Crystal & Space group & Method & Result \\
\hline
KV$_4$(P$_4$O$_{13}$)(PO$_4$)(P$_2$O$_7$) & P$\bar{1}$ & r²SCAN+U shifted to the HSE06 gap & n$_∞$ 1.69; optical dielectric constant 2.86; RI at 589 nm 1.72; birefringence in the long-wavelength limit 0.050; refractive-index anisotropy at 589 nm 0.060; Abbe number 35 \\
Sn$_6$As$_2$TeSe$_3$ & C2/m & r²SCAN+rVV10 & occupation n_5s per Sn atom 1.8; barycentre of the filled part of the Sn 5s band referenced to the Fermi energy -6.20 eV; occupation n_5p per Sn atom 1.9; occupation n_4s per As atom 1.7; barycentre of the filled part of the As 4s band referenced to the Fermi energy -10.71 eV; occupation n_4p per As atom 3.7 \\